Calculated properties

At the r²SCAN+rVV10 level, BaTe3 in P-42_1m shows a mass density of 6.16 g/cm3, a formation energy with respect to competing phases of -10 meV per atom and a cohesive energy Ec of 3.52 eV per atom.
At the r2SCAN level, Sc2InS4 in Fd-3m shows a mass density of 3.49 g/cm3, a formation energy with respect to competing phases of 59 meV per atom, a cohesive energy Ec of 4.89 eV per atom and a DOS at EF of 0.43 per eV per atom.
At the r²SCAN+rVV10 level, Y7Sn3C2 in I4/mmm shows a mass density of 5.61 g/cm3, a formation energy with respect to competing phases of -1 meV per atom, a cohesive energy Ec of 5.52 eV per atom and a DOS at EF of 0.36 per eV per atom.
At the r2SCAN level, AgAuSe4 in P2_1/m shows a mass density of 7.07 g/cm3, a formation energy with respect to competing phases of -15 meV per atom and a cohesive energy Ec of 2.84 eV per atom.
At the r2SCAN level, Zr4O in Pm-3m shows a mass density of 6.72 g/cm3, a cohesive energy Ec of 6.30 eV per atom and a DOS at EF of 0.662 per eV per atom.
At the r²SCAN+rVV10 level, ordered MgSn0.5Si0.5As2 in I-4 shows a mass density of 4.08 g/cm3, a formation energy with respect to competing phases of 3 meV per atom and a cohesive energy Ec of 3.42 eV per atom.
According to r2SCAN, Zr15MoO32 in P1 has a mass density of 5.83 g/cm3, a formation energy with respect to competing phases of 16 meV per atom and a cohesive energy Ec of 7.41 eV per atom.
According to r2SCAN, Pt5AgSi in P4/mmm has a mass density of 16.87 g/cm3, a formation energy with respect to competing phases of 52 meV per atom, a cohesive energy Ec of 5.45 eV per atom and a DOS at EF of 0.73 per eV per atom.
At the r2SCAN level, Fe4Al3Si in Im-3m (no spin) shows a mass density of 6.23 g/cm3, a cohesive energy Ec of 4.42 eV per atom and a DOS at EF of 1.125 per eV per atom.
According to r²SCAN+rVV10, Ag2GeTeS2 in Cc has a mass density of 5.42 g/cm3, a formation energy with respect to competing phases of 58 meV per atom and a cohesive energy Ec of 3.36 eV per atom.
According to r2SCAN, GaAl2N3 in Cm has a mass density of 4.27 g/cm3, a formation energy with respect to competing phases of 6 meV per atom and a cohesive energy Ec of 5.36 eV per atom.
According to B3LYP, Pb7NiTi8O24 in Pm has a mass density of 6.68 g/cm3 and a formation energy with respect to competing phases of 35 meV per atom.